Task: estimate the DFT (r2SCAN) result for an extra W atom in borosilicate glass with four B to 15 Si (charge state q = 0, lowest-energy site per supercell, averaged over supercells) (remark: this method missed its lab check; the glass is a bond-switching model).
Answer: nearest-neighbor distance of W 1.85 Å

Task: estimate the DFT (r2SCAN) result for W on Si's site at the Frank partial of interstitial type in Si (Fd-3m, No. 227) (Burgers vector 1/3⟨111⟩, line along ⟨110⟩, fault plane (111), core structure: 5/7 ring, with every atom fourfold, one defect per 15.4 Å of line).
Answer: shortest bond length of W at the dislocation core in the 0 charge state 2.36 Å, Loewdin partial charge of the tungsten atom at the dislocation core, for overall defect charge 0 0.28 e, separation between the most favourable binding site and the centre of the dislocation core in charge state 0 2.5 Å and excess Voronoi volume, in the undecorated dislocation core, of the lowest-energy site for defect charge 0 4.7 %

Task: estimate the DFT (r2SCAN) result for an extra W atom in amorphous Zr2Al2O7 (charge +2, mean over cells' lowest sites) (remark: this method missed its lab check; a learned potential made the glass).
Answer: nearest-neighbor distance of W 1.92 Å

Q: What does DFT (r2SCAN) give for W on Ge's site at the 90° Shockley partial in Ge (Fd-3m) (Burgers vector 1/6⟨112⟩, line along ⟨110⟩, glide plane (111), core structure: glide set, with the double-period reconstruction, one defect per 16.1 Å of line)?
A: The nearest-neighbor distance of W in bulk, q = 0 is 2.48 Å, the Löwdin atomic charge on W in the bulk (q = 0) is 0.54 e, the Hirshfeld-projected atomic moment of tungsten in the bulk for defect charge 0 is 1.58 Bohr magnetons and the defect-induced volume change upon relaxation in the bulk, charge 0 is 4.4 Å³.